DFT results

Compound, Case, Theory, Remark, "In 1s binding energy shift in the initial-state approximation, relative to the In mean in the pristine film [eV]", Change in the atom's initial-state In 1s binding energy on introducing the defect [eV]
amorphous indium gallium zinc oxide with an atomic ratio of In:Ga:Zn = 2:1:1, "In atom (bonded to 5 O and 1 H; to 6 O without the defect; 2.14 Å from the defect) at an O vacancy holding two H (charge 0; as two H on metals; the missing O was bonded to 3 In and 1 Zn; nearest metals In at 2.0 Å, In at 2.2 Å, In at 2.3 Å, Zn at 3.1 Å and Ga at 3.6 Å)", DFT-r2SCAN, not checked against measurements; a learned potential made the glass; with the core hole its sign may differ, 0.54, 0.39
In2O3 in the amorphous phase, "In atom (bonded to 5 O; 2.89 Å from the defect) at an O vacancy holding two H (charge 0; as two H on metals; the missing O was bonded to 4 In; nearest metals In at 2.0 Å, In at 2.1 Å, In at 2.9 Å, In at 3.2 Å and In at 3.6 Å)", DFT-r2SCAN, not checked against measurements; a learned potential made the glass; the structure isn't a minimum in HSE06; with the core hole its sign may differ, 0.09, -0.06
amorphous indium gallium zinc oxide with an atomic ratio of In:Ga:Zn = 4:1:1, "In atom (bonded to 5 O; 3.54 Å from the defect) at interstitial H (charge -1; as a hydroxyl; nearest metals Ga at 2.5 Å, Zn at 2.7 Å, In at 2.7 Å, Zn at 3.1 Å and In at 3.2 Å)", DFT-r2SCAN, "not checked against measurements; a learned potential made the glass; it may ionize in a larger cell; metals trap two of the electrons, and in HSE06 such forms are almost never as stable as charge +1; without the cell's charged background, about 0.2 eV higher per unit of positive charge; with the core hole its sign may differ", -0.16, 0.01
amorphous InGaZnO4, "In atom (bonded to 4 O and 1 H; to 5 O without the defect; 1.83 Å from the defect) at an O vacancy holding one H (charge +1; as H on metal; the missing O was bonded to 3 In and 1 Zn; nearest metals Zn at 1.9 Å, In at 2.0 Å, In at 2.4 Å, In at 2.4 Å and Ga at 3.5 Å)", DFT-r2SCAN, "not checked against measurements; a learned potential made the glass; without the cell's charged background, about 0.2 eV higher per unit of positive charge; with the core hole its sign may differ", 0.60, 0.47
amorphous In-Ga-Zn oxide (In:Ga:Zn = 1:2:1), "In atom (bonded to 5 O; to 6 O without the defect; 2.79 Å from the defect) at interstitial H (charge -1; as a hydroxyl; nearest metals Ga at 2.3 Å, In at 2.5 Å, Ga at 2.6 Å, In at 2.8 Å and Ga at 2.9 Å)", DFT-r2SCAN, "not checked against measurements; a learned potential made the glass; it may ionize in a larger cell; metals trap two of the electrons, and in HSE06 such forms are almost never as stable as charge +1; includes a lasting rearrangement of the glass; without the cell's charged background, about 0.2 eV higher per unit of positive charge; with the core hole its sign may differ", 0.30, 0.01
amorphous In-Ga oxide (In:Ga = 3:1), "In atom (bonded to 4 O; to 5 O without the defect; 2.59 Å from the defect) at an O vacancy (charge +2; the missing O was bonded to 2 In and 1 Ga; nearest metals In at 2.5 Å, In at 2.6 Å, Ga at 2.9 Å, Ga at 3.1 Å and In at 3.5 Å)", DFT-r2SCAN, "not checked against measurements; a learned potential made the glass; without the cell's charged background, about 0.2 eV higher per unit of positive charge; with the core hole its sign may differ", 0.24, 0.11
amorphous indium gallium zinc oxide with an atomic ratio of In:Ga:Zn = 3:1:1, "In atom (bonded to 6 O; 3.22 Å from the defect) at interstitial H (charge +1; as a hydroxyl; nearest metals In at 2.6 Å, In at 2.6 Å, In at 2.8 Å, In at 2.9 Å and In at 3.1 Å)", DFT-r2SCAN, "not checked against measurements; a learned potential made the glass; without the cell's charged background, about 0.2 eV higher per unit of positive charge; with the core hole its sign may differ", -0.23, 0.14
amorphous ternary oxide containing indium and gallium in a mole ratio of 1 to 5, "In atom (neighbours O at 2.07, 2.08, 2.13, 2.15 and 2.15 Å; nearest metal Ga at 2.93 Å; 3.0 Å from the defect) at an O vacancy (charge +2; the missing O was bonded to 2 In and 2 Ga; nearest metals Ga at 2.0 Å, In at 2.4 Å, In at 3.0 Å, Ga at 3.1 Å and In at 3.3 Å)", DFT-r2SCAN, "not checked against measurements; a learned potential made the glass; includes a lasting rearrangement of the glass; without the cell's charged background, about 0.2 eV higher per unit of positive charge; with the core hole its sign may differ", 0.37, 0.50
amorphous indium gallium zinc oxide with an atomic ratio of In:Ga:Zn = 5:1:6, "In atom (bonded to 5 O; 3.25 Å from the defect) at an O vacancy holding two H (charge +2; as one H on metal and a hydroxyl; the missing O was bonded to 1 In, 1 Ga and 1 Zn; nearest metals Zn at 1.7 Å, Ga at 2.0 Å, In at 2.8 Å, Zn at 3.3 Å and Zn at 3.3 Å)", DFT-r2SCAN, "not checked against measurements; a learned potential made the glass; without the cell's charged background, about 0.2 eV higher per unit of positive charge; with the core hole its sign may differ", -0.15, 0.17
amorphous indium gallium zinc oxide with an atomic ratio of In:Ga:Zn = 3:1:2, "In atom (bonded to 6 O; 2.29 Å from the defect) at an O vacancy (charge +2; the missing O was bonded to 2 In and 1 Zn; nearest metals Zn at 2.0 Å, In at 2.3 Å, In at 2.6 Å, Ga at 3.2 Å and Zn at 3.3 Å)", DFT-r2SCAN, "not checked against measurements; a learned potential made the glass; without the cell's charged background, about 0.2 eV higher per unit of positive charge; with the core hole its sign may differ", 0.28, 0.45
amorphous indium gallium zinc oxide with an atomic ratio of In:Ga:Zn = 1:1:4, "In atom (bonded to 4 O and 1 H; to 5 O without the defect; 1.83 Å from the defect) at interstitial H (charge -1; as H on metal; nearest metals Zn at 1.7 Å, In at 1.8 Å, Zn at 2.6 Å, Ga at 3.2 Å and Zn at 3.2 Å)", DFT-r2SCAN, "not checked against measurements; a learned potential made the glass; usually not the lowest form at this charge; without the cell's charged background, about 0.2 eV higher per unit of positive charge; with the core hole its sign may differ", -0.06, -0.13
amorphous indium gallium zinc oxide with an atomic ratio of In:Ga:Zn = 10:1:1, "In atom (bonded to 6 O; to 7 O without the defect; 2.60 Å from the defect) at an O vacancy (charge 0; the missing O was bonded to 4 In; nearest metals In at 1.7 Å, In at 2.3 Å, In at 2.6 Å, In at 2.7 Å and Ga at 3.4 Å)", DFT-r2SCAN, not checked against measurements; a learned potential made the glass; it may ionize in a larger cell; with the core hole its sign may differ, 0.08, 0.03
amorphous In-Ga oxide (In:Ga = 2:1), "In atom (bonded to 6 O; 3.64 Å from the defect) at an O vacancy (charge +2; the missing O was bonded to 2 In and 2 Ga; nearest metals Ga at 2.2 Å, In at 2.6 Å, In at 2.7 Å, Ga at 2.7 Å and Ga at 3.4 Å)", DFT-r2SCAN, "not checked against measurements; a learned potential made the glass; without the cell's charged background, about 0.2 eV higher per unit of positive charge; with the core hole its sign may differ", 0.20, 0.06
amorphous ternary oxide containing indium and gallium in a mole ratio of 1 to 1, "In atom (bonded to 5 O; 3.44 Å from the defect) at an O vacancy holding one H (charge +1; as H on metal; the missing O was bonded to 3 In; nearest metals In at 2.0 Å, In at 2.2 Å, In at 2.5 Å, Ga at 3.4 Å and In at 3.4 Å)", DFT-r2SCAN, "not checked against measurements; a learned potential made the glass; without the cell's charged background, about 0.2 eV higher per unit of positive charge; with the core hole its sign may differ", 0.34, 0.27
amorphous ternary oxide containing indium and zinc in a mole ratio of 1 to 1, "In atom (bonded to 5 O; 3.02 Å from the defect) at an O vacancy holding one H (charge +1; as H on metal; the missing O was bonded to 1 In and 3 Zn; nearest metals Zn at 1.9 Å, Zn at 2.0 Å, Zn at 2.1 Å, Zn at 2.7 Å and In at 3.0 Å)", DFT-r2SCAN, "not checked against measurements; a learned potential made the glass; includes a lasting rearrangement of the glass; without the cell's charged background, about 0.2 eV higher per unit of positive charge; with the core hole its sign may differ", 0.13, 0.06
amorphous indium gallium zinc oxide with an atomic ratio of In:Ga:Zn = 5:1:3, "In atom (bonded to 6 O; 3.30 Å from the defect) at an O vacancy holding one H (charge +1; as H on metal; the missing O was bonded to 3 In and 1 Zn; nearest metals Zn at 1.6 Å, In at 2.1 Å, In at 2.6 Å, Zn at 3.0 Å and In at 3.0 Å)", DFT-r2SCAN, "not checked against measurements; a learned potential made the glass; without the cell's charged background, about 0.2 eV higher per unit of positive charge; with the core hole its sign may differ", 0.27, 0.02
amorphous In-Ga-Zn oxide (In:Ga:Zn = 2:2:1), "In atom (bonded to 4 O; 3.69 Å from the defect) at interstitial H (charge -1; as H on metal; nearest metals In at 1.9 Å, In at 1.9 Å, Zn at 3.0 Å, Ga at 3.3 Å and In at 3.4 Å)", DFT-r2SCAN, "not checked against measurements; a learned potential made the glass; usually not the lowest form at this charge; without the cell's charged background, about 0.2 eV higher per unit of positive charge; with the core hole its sign may differ", 0.32, -0.09
amorphous indium gallium zinc oxide with an atomic ratio of In:Ga:Zn = 1:3:2, "In atom (bonded to 5 O; 2.67 Å from the defect) at interstitial H (charge +1; as a hydroxyl; nearest metals Ga at 2.4 Å, In at 2.7 Å, In at 2.7 Å, Ga at 3.0 Å and Zn at 3.3 Å)", DFT-r2SCAN, "not checked against measurements; a learned potential made the glass; without the cell's charged background, about 0.2 eV higher per unit of positive charge; with the core hole its sign may differ", 0.18, 0.38
amorphous indium gallium zinc oxide with an atomic ratio of In:Ga:Zn = 1:1:2, "In atom (bonded to 5 O; 2.65 Å from the defect) at interstitial H (charge +1; as a hydroxyl; nearest metals Zn at 2.3 Å, In at 2.6 Å, In at 2.8 Å, Ga at 2.8 Å and Zn at 3.3 Å)", DFT-r2SCAN, "not checked against measurements; a learned potential made the glass; without the cell's charged background, about 0.2 eV higher per unit of positive charge; with the core hole its sign may differ", -0.08, 0.14
amorphous ternary oxide containing indium and zinc in a mole ratio of 5 to 1, "In atom (bonded to 6 O; to 5 O without the defect; 3.30 Å from the defect) at an O vacancy holding one H (charge +1; as H on metal; the missing O was bonded to 3 In and 1 Zn; nearest metals In at 2.0 Å, Zn at 2.5 Å, In at 2.6 Å, In at 2.8 Å and In at 3.0 Å)", DFT-r2SCAN, "not checked against measurements; a learned potential made the glass; without the cell's charged background, about 0.2 eV higher per unit of positive charge; with the core hole its sign may differ", 0.36, 0.10
amorphous In-Zn oxide (In:Zn = 2:1), "In atom (bonded to 5 O; 3.50 Å from the defect) at an O vacancy (charge +2; the missing O was bonded to 3 In; nearest metals In at 2.1 Å, In at 2.6 Å, In at 3.4 Å, In at 3.5 Å and In at 3.5 Å)", DFT-r2SCAN, "not checked against measurements; a learned potential made the glass; without the cell's charged background, about 0.2 eV higher per unit of positive charge; with the core hole its sign may differ", 0.13, 0.51
amorphous ternary oxide containing indium and gallium in a mole ratio of 1 to 2, "In atom (bonded to 5 O; 2.98 Å from the defect) at interstitial H (charge -1; as a hydroxyl; nearest metals In at 2.4 Å, In at 2.7 Å, In at 2.7 Å, In at 2.8 Å and In at 3.0 Å)", DFT-r2SCAN, "not checked against measurements; a learned potential made the glass; it may ionize in a larger cell; metals trap two of the electrons, and in HSE06 such forms are almost never as stable as charge +1; includes a lasting rearrangement of the glass; without the cell's charged background, about 0.2 eV higher per unit of positive charge; with the core hole its sign may differ", -0.07, 0.07